Q: What does ωB97X-D3(BJ) give for gaseous Ru(CO)4(NH3) (name: amminetetracarbonylruthenium)?
A: The ∠(C–Ru–N)_max is 180 deg.